Simulation summary

Hf2Cu3Ga4 (Cmce) by r2SCAN → density of electronic states at ε_F 0.30 per eV per atom
Ta5NbPt2 (P-4m2) by r2SCAN → resistivity–mean free path product along the worst axis 15.8 ×10⁻¹⁶ Ω m²
YCu2InO4 (P-3m1) by r2SCAN → bandgap pressure coefficient α_P 35.4 meV/GPa, calculated dE_g/d ln V -4.48 eV, calculated direct band gap deformation potential ∂E_g,dir/∂ln V -5.40 eV, inverse volume compressibility 127 GPa
Rh7Sn3B2 (Cmmm) by r2SCAN → intraband plasma frequency 2.13 eV, rms electron group velocity at E_F 2.72 ×10⁵ m/s, product of resistivity and mean free path 32.2 ×10⁻¹⁶ Ω m², minimum plasma frequency 1.49 eV, plasma frequency along the direction where it is highest 2.68 eV, ρλ along the most favorable axis 22.6 ×10⁻¹⁶ Ω m²